Within r2SCAN, FeNi$_2$Zn in Cmmm is found to have a first-neighbor distance r(Fe–Ni) of 2.49 angstrom and a first-neighbor distance r(Ni–Zn) of 2.49 angstrom.
Within r2SCAN, Ca$_2$IrCu$_3$Ga$_4$ in P$\bar{4}$m2 is found to have a first-neighbor distance r(Cu–Ga) of 2.45 angstrom, a first-neighbor distance r(Ir–Ga) of 2.47 angstrom and a first-neighbor distance r(Ca–Cu) of 3.08 angstrom.
Within r2SCAN, Ti$_2$TaB$_6$ in P6/mmm is found to have a nearest-neighbour spacing d(B–B) of 1.74 angstrom, a first-neighbor distance r(Ti–B) of 2.39 angstrom and a first-neighbor distance r(Ta–B) of 2.40 angstrom.
Within r2SCAN, TlGeClF6 in P1 is found to have a first-neighbor distance r(Ge–F) of 1.72 angstrom, a first-neighbor distance r(Tl–F) of 2.25 angstrom and a first-neighbor distance r(Tl–Cl) of 2.50 angstrom.